Compound	Symmetry	Theory	Result
AgAt	F-43m, #216	r2SCAN+rVV10 shifted to the HSE06 gap	long-wavelength refractive index 2.39; optical permittivity ε_opt 5.73; n(589 nm) 2.54; direct absorption onset at α = 1 μm⁻¹ 1.45 eV; calculated excess of the optical onset over the energy gap 0.02 eV; direct absorption onset at α = 10 μm⁻¹ 2.82 eV
C2H4N5NaO6	C2/c	r2SCAN+rVV10 shifted to the HSE06 gap	long-wavelength refractive index 1.70; optical permittivity ε_opt 2.89; n(589 nm) 1.75; Δn(λ → ∞) 0.420; Δn at 589 nm 0.490; Abbe no. 17